Within r²SCAN+U fit to orders, NiAc2O4 (I4/mmm, tetragonal) (transition: Néel) is found to have a Curie–Weiss temperature ΘCW from exchange parameters fitted to magnetic orderings of -518 K, a spin-wave bandwidth (total-energy mapping method) of 114 meV and a magnon speed from a fit to the energies of magnetic configurations of 47.9 km/s.
MnBa3Se5 (P63/m, hexagonal) (transition: Néel) was studied in r²SCAN+rVV10 fit to orders, where its Curie–Weiss temperature ΘCW from exchange parameters fitted to magnetic orderings equals -234 K, its spin-wave bandwidth (total-energy mapping method) equals 22 meV and its magnon speed from a fit to the energies of magnetic configurations equals 10.5 km/s.